First-principles data

ordered In0.25Ga0.25Al0.5N (R-3m) | GGA-PBEsol (remark: without LO-TO splitting) | top optical phonon 718 cm⁻¹
ordered Ge0.2Si0.8 (I-4m2), at 1 GPa | GGA-PBEsol (remark: without LO-TO splitting) | top optical phonon 499 cm⁻¹